Within RPBE on r2SCAN geometries, Pt on Ni's site in amorphous Ni50Zr50 (mean over sites) (remark: not checked against measurements; a learned potential made the glass; only 2 sites gave a value; sites were chosen for an easy hop of the host's atom) is found to have a binding energy to a neighbouring Ni vacancy (positive if they attract) of 0.07 eV and a barrier to hop into a neighbouring Ni vacancy of 0.32 eV.